Electrons in the conduction band of Ag3VO4 in I-42m was studied in r²SCAN + spin-orbit coupling (remark: The undoped crystal's own electrons and holes change the coefficient by 10 μV/K or more up to 10¹⁸ per cm³ at 900 K, and the second set's often at heavier doping and lower temperature too. Those values hang on the gap, and on giving electrons and holes the same relaxation time. r2SCAN usually makes a gap too narrow. HSE06 gives these bands a gap of 1.98 eV), where its maximum power factor divided by relaxation time at 300 K equals 3.4 ×10¹⁰ W/(m K² s), its maximum power factor divided by relaxation time at 600 K equals 9.6 ×10¹⁰ W/(m K² s) and its maximum power factor divided by relaxation time at 900 K equals 17 ×10¹⁰ W/(m K² s).